crystal	space group	theory	remark	energy of mixing from Zr4CN and Hf4CN in the I-4m2 structure [meV/atom]
ordered Hf3.5Zr0.5CN	C2, No. 5	vdW-DF-cx	doubtful: it includes the strain energy of another functional's geometry	-2.919